Formula & Space group & System & Method & Remark & Principal value of A(⁶⁹Ga) closest to zero [MHz] & ⁶⁹Ga principal hyperfine coupling constant (second largest in magnitude) [MHz] & Principal value of A(⁶⁹Ga) with the greatest magnitude [MHz] \\
\hline
InGaZnO$_{4}$ (IGZO) & P2/m, no. 10 & nearest-neighbor Zn$_{Ga}$–Si$_{Ga}$ pair, Ga and Zn ordered in rows, charge +1, spin 1/2, about C1 symmetry, nucleus: Ga with 5 O at 1.85 to 2.14 Å, 1.94 Å from the atom with the most spin & DFT-HSE06 & the isotropic part lacks core polarization & -69.2 & -71.1 & -73.2 \\
GaN (gallium nitride) & - & nearest-neighbor V$_{Ga}$–Si$_{Ga}$ pair, charge +1, spin 3/2, about C1 symmetry, nucleus: Ga with 4 N at 1.93 to 1.94 Å, 1.94 Å from the atom with the most spin & DFT-HSE06 & a state with opposed spins is lower; the ground state is unsure; the isotropic part lacks core polarization & -30.4 & -33.1 & -34.0 \\